{"formula": "Li2CuTeS3I", "sg": "Cm, #8", "case": "+2% (010) biaxial strain", "xc": "GLLB-SC", "effective mass of electrons [m₀]": 0.43}
{"formula": "Ca2TiPbO6", "sg": "Fm-3m, #225", "xc": "DFT (LDA)", "effective mass of electrons [m₀]": 0.38}
{"formula": "CsScCl4", "sg": "P42/nmc, #137", "case": "-2% (001) biaxial strain", "xc": "rev-vdW-DF2", "remark": "doubtful", "effective mass of electrons [m₀]": 2.30}
{"formula": "Mg2InGaAl2O8", "sg": "Pm", "xc": "DFT-PBE", "effective mass of electrons [m₀]": 0.30}
{"formula": "BeCd3O4", "sg": "I-42m, #121", "xc": "WC", "effective mass of electrons [m₀]": 0.11}
{"formula": "CsLi3S2", "sg": "P-3m1", "case": "+2% biaxial strain in the (0001) plane", "xc": "DFT (r2SCAN)", "effective mass of electrons [m₀]": 0.44}
{"formula": "NaNO2", "sg": "Imm2", "case": "-0.8% uniaxial strain along [010]", "xc": "DFT (r2SCAN)", "effective mass of electrons [m₀]": 2.77}
{"formula": "Sr2ScNbO6", "sg": "I4/m, #87", "xc": "revPBE", "remark": "doubtful", "effective mass of electrons [m₀]": 0.80}
{"formula": "GeSi9", "sg": "I-4, #82", "xc": "GFN1-xTB (tight binding)", "remark": "doubtful", "effective mass of electrons [m₀]": 0.37}
{"formula": "TiSi4C5", "sg": "R3m, #160", "case": "+1% (0001) biaxial strain", "xc": "DFT-PBE", "effective mass of electrons [m₀]": 0.88}
{"formula": "Bi2Te2Se", "case": "nanosheet, ε_biax = -0.75% in plane", "xc": "PBE+rVV10L", "effective mass of electrons [m₀]": 0.09}
{"formula": "Ti2Si3C5", "sg": "R3m, #160", "case": "under uniaxial strain of -0.8% in the [1-100] direction", "xc": "DFT (r2SCAN)", "remark": "doubtful", "effective mass of electrons [m₀]": 0.75}